Calculated properties

DFT (PBE) run on La2NiZnO6 (space group R-3) finished: formation energy = -2.2 eV atom⁻¹
PET-OMat-S (machine-learned potential) run on ordered NiSi0.25Ge0.75 (space group Pmn2_1) finished: formation energy = -0.3 eV atom⁻¹